Crystal; Space group; Theory; Result; experimental value
IrY6S5; C2/m; r²SCAN; "crystallographic density D_x 5.57 g cm⁻³; signed distance to the hull of all other phases (positive above) -21 meV per atom; cohesive energy 5.93 eV atom⁻¹; N(E_F) 0.60 per eV per atom"; -
rock-salt LaS; Fm-3m; r²SCAN; "crystallographic density D_x 5.57 g cm⁻³; cohesive energy 5.87 eV atom⁻¹; N(E_F) 0.586 per eV per atom"; density = 5.75 g/cm³ (293 K), cohesive energy = 281 kcal/mol (298 K)
rock-salt BaO; Fm-3m; r²SCAN; "crystallographic density D_x 5.98 g cm⁻³; signed distance to the hull of all other phases (positive above) -511 meV per atom; cohesive energy 5.20 eV atom⁻¹"; density = 5.992 g/cm³, cohesive energy = 233.3 kcal/mol (experimental atomization energy per formula unit)
Cd3Au2Ba; P6/mmm; r²SCAN; "crystallographic density D_x 9.74 g cm⁻³; cohesive energy 2.46 eV atom⁻¹; N(E_F) 0.444 per eV per atom"; -
MnFeP2; Pmc21; r2SCAN+rVV10; "crystallographic density D_x 6.11 g cm⁻³; signed distance to the hull of all other phases (positive above) 4 meV per atom; cohesive energy 4.41 eV atom⁻¹; N(E_F) 0.32 per eV per atom"; -
GaNi6Ti; P4/mmm; GGA-PBEsol; "crystallographic density D_x 8.78 g cm⁻³; signed distance to the hull of all other phases (positive above) -6 meV per atom; N(E_F) 0.75 per eV per atom"; -
orthorhombic perovskite IrCaO3; -; r²SCAN; "crystallographic density D_x 8.15 g cm⁻³; signed distance to the hull of all other phases (positive above) 39 meV per atom; cohesive energy 5.41 eV atom⁻¹; N(E_F) 0.32 per eV per atom"; -
BiBO3; P21/c; r²SCAN; "crystallographic density D_x 6.77 g cm⁻³; signed distance to the hull of all other phases (positive above) 0 meV per atom; cohesive energy 5.38 eV atom⁻¹"; -